r2SCAN predicts that a Ti2SnN(10-12) slab [P63/mmc, no. 194] has a WF of 3.5 eV.
r²SCAN+rVV10 predicts that a Ba2YGaTe5(010) slab [Cmc21, no. 36] has a specific surface energy of 0.5 J/m².
r2SCAN predicts that SmInS3 [Pnma] has an average volume per atom of 21 Å³ per atom.
r2SCAN gives Sc2SiTe [Cmcm, no. 63] a bulk modulus K of 49 GPa.
r²SCAN+rVV10 gives the (101) surface of AgCuAl2S4 [I-4] a specific surface energy of 0.7 J/m².
r²SCAN+U, with HSE06's ε∞ predicts that Y2W2O7 [C2/m, no. 12] has a highest zone-centre phonon wavenumber with the longitudinal-optical (LO) correction of 788 cm^-1 and a largest principal refractive index of 2.54.
B3LYP gives Cu2CdSiTe4 [I-42m, no. 121] a net magnetization of 0.0 μ_B/atom.
r2SCAN gives CrB-type SrSi [Cmcm, no. 63] a modulus of rigidity of 34 GPa and a Young's modulus (Y) of 82 GPa.
r²SCAN with independent particles and HSE06's gap, at 589 nm gives ordered LaI1.5Cl1.5 [P-6, no. 174] (gap: HSE06, wavelength: 589, thickness: 500) a refractive index n at 589 nm (below the direct band gap) of 2.18 and a double refraction at 589 nm (if that is longer than the direct-gap wavelength) of 0.027.
r2SCAN gives the (100) surface of silinaite (NaLiSi2O5·2H2O) an IP of 5.9 eV.
r2SCAN predicts that Er3AsS2 [P-3m1, no. 164] has a modulus of rigidity of 60 GPa and a Young's modulus (Y) of 150 GPa.
r²SCAN+rVV10 predicts that ZnTeO4 [P2/c, no. 13] has a bulk modulus K of 156 GPa.
Experimentally, PbSbO2Cl (nadorite, Cmcm) has a density of 7.02 g/cm³. HSE06+D3 gives PbSbO2Cl [I4mm, no. 107] a computed direct band gap of 3.09 eV, a computed energy gap including spin-orbit interaction of 2.56 eV, a volumetric mass density of 7.43 g/cm³ and an E_compound − E_competing phases of 62 meV/atom.
r2SCAN gives an orthorhombic ZnSiN2(210) slab [Pna21, no. 33] (remark: may be polar) a specific surface energy of 2.3 J/m².
r²SCAN+U predicts that PdVO3 [P-1, no. 2] (remark: without scattering by spins) has a BTE-calculated LTC along the a axis at room temperature using r2SCAN+U of 11.54 W m⁻¹ K⁻¹, a κ_lat,b (300 K, BTE, r²SCAN+U) of 7.28 W m⁻¹ K⁻¹, a r²SCAN+U Boltzmann transport lattice thermal conductivity κ_lat along [001] at room temperature of 8.80 W m⁻¹ K⁻¹, a r2SCAN+U Boltzmann-transport lattice thermal conductivity κl along the highest-κ direction at room temperature of 12.71 W m⁻¹ K⁻¹ and a κl,avg (300 K, isotopically pure, BTE, r²SCAN+U) of 10.70 W m⁻¹ K⁻¹.
DD-r²SCANH with spin-orbit coupling predicts that Mg2HgS3 [Fdd2, no. 43] has a computed Eg of 3.4 eV.
r2SCAN predicts that Ti2SnO6 [Pbcn, no. 60] has an average volume per atom of 11 Å³ per atom.
Eliashberg theory (on r²SCAN's linear response, with PBEsol's spin-orbit correction) predicts that Th2Rh6Be [Fm-3m, no. 225] has an electronic heat capacity coefficient calculated with r2SCAN, after any correction for spin-orbit interaction of 25.45 mJ/(mol K²), an anisotropic Eliashberg Tc (r2SCAN, with any spin-orbit correction) of 0.3 K, an electron-phonon mass enhancement parameter λ at the r2SCAN level, after any spin-orbit coupling correction of 0.38, a r2SCAN superconducting transition temperature from isotropic Eliashberg theory including any spin-orbit correction of 0.2 K, a clean-limit London penetration depth (r2SCAN, with any spin-orbit correction) of 47 nm and a r2SCAN superconducting coherence length in the clean limit, including any spin-orbit correction of 2224 nm.
HSE06 predicts that Rb2Te3 [Pnma] has a computed direct band gap of 1.62 eV.
Boltzmann equation in the hybrid HSE06 predicts that alpha-Cu3V2O8 [P-1] (remark: without scattering by spins) has a max-to-min anisotropy ratio of the phonon thermal conductivity at room temperature from HSE06 BTE calculations of 5.26, a HSE06 Boltzmann-transport lattice thermal conductivity κl along the poorest-conducting direction at room temperature of 2.10 W m⁻¹ K⁻¹ and an average lattice thermal conductivity at room temperature from the Boltzmann transport equation (HSE06) of 6.57 W m⁻¹ K⁻¹.
r²SCAN, from the optical spectrum predicts that Y2AgAl3 [R-3m, no. 166] has an ωp,intra of 4.53 eV.
r2SCAN predicts that Ti5N4 [I4/m, no. 87] (remark: the magnetic order is undecided) has a net magnetization of 0.0 μ_B/atom.
the Bethe-Salpeter equation for an X-ray absorption spectrum (on r²SCAN's bands) predicts that BaSnTeO6 [P312, no. 149] has a BSE-calculated cross-section σ at the first peak of the oxygen K-edge NEXAFS spectrum of 1.59 Mb.
Boltzmann equation in r²SCAN gives CaTi2SnO6 [Amm2, no. 38] a relative coherence contribution to the lattice thermal conductivity at room temperature (BTE, r2SCAN) of 9.19 %, a r2SCAN Boltzmann-transport lattice thermal conductivity anisotropy (highest/lowest direction) at room temperature of 2.02, a κ_lat along the lowest-conductivity axis (T = 300 K, r²SCAN) of 3.36 W m⁻¹ K⁻¹, an average phonon broadening relative to mode frequency at room temperature from the BTE with the r2SCAN functional of 2.49 % and a mean κ_lat at room temperature obtained by solving the phonon Boltzmann equation with r2SCAN force constants of 5.20 W m⁻¹ K⁻¹.
r²SCAN+rVV10, for the best-conducting or the mean polarisation predicts that Th4AlGe [I422, no. 97] has a lowest plasmon energy (best-conducting or mean polarization) of 13.88 eV.
r²SCAN+U gives Sr2Ti3O8 [C2/m] a computed Eg of 3.4 eV.
r²SCAN+rVV10 predicts that Mg3TeO6 [R-3, no. 148] has an average volume per atom of 11 Å³ per atom.
r2SCAN predicts that TiP3O9 [Cc, no. 9] has an enthalpy of formation of -2.5 eV atom⁻¹.
phonons at Γ and the response to a field (r²SCAN+rVV10) gives Ga2GeTe [I-42d, no. 122] (temperature: 600, bands: hse06, carriers: electrons, doping: 19) an εs (AMSET input) of 16.1 and an effective energy of the polar optical phonons of 23 meV.
r2SCAN gives Na3TeF [Pm-3m] a r2SCAN-BTE κl ∥ a at room temperature of 1.77 W m⁻¹ K⁻¹, a κL along b at room temperature (r2SCAN, phonon BTE) of 1.77 W m⁻¹ K⁻¹, a lattice thermal conductivity κL in the c direction at room temperature from the phonon BTE with the r2SCAN functional of 1.77 W m⁻¹ K⁻¹, a MFP below which phonons contribute 50% of κ_lat at room temperature (r²SCAN, BTE) of 5.8 nm, a directionally averaged lattice thermal conductivity κl at room temperature for a monoisotopic composition (Peierls–Boltzmann equation, r2SCAN) of 1.78 W m⁻¹ K⁻¹ and a 4ph scattering rate Γ_4ph normalised by the total rate for heat-carrying modes at room temperature (BTE with r2SCAN force constants) of 18.5 %.
r2SCAN predicts that Zr5BN4 [I4/m, no. 87] has a volumetric mass density of 6.92 g/cm³, an E_compound − E_competing phases of 19 meV/atom, an E_coh of 7.09 eV atom⁻¹ and a density of states at the Fermi level of 0.27 per eV per atom.
HSE06 predicts that ordered Hg0.5Zn0.5Se0.5S0.5 [R3m, no. 160] (temperature: 300) has a BTE-calculated κ_latt in the direction of easiest heat flow at room temperature (DFT-HSE06) of 1.68 W m⁻¹ K⁻¹, an orientation-averaged phonon thermal conductivity at room temperature excluding phonon-isotope scattering (BTE with the HSE06 hybrid functional) of 1.58 W m⁻¹ K⁻¹, a 4-phonon scattering normalised by total scattering for heat-transporting modes at room temperature (phonon Boltzmann equation, HSE06 hybrid DFT) of 32.0 %, a phonon MFP at 50% of cumulative κL at room temperature from the HSE06 Boltzmann transport equation of 11.0 nm, a phonon thermal conductivity along a at room temperature from the BTE with HSE06 force constants of 1.68 W m⁻¹ K⁻¹ and a HSE06 phonon thermal conductivity in the b direction at room temperature from Boltzmann transport theory of 1.68 W m⁻¹ K⁻¹.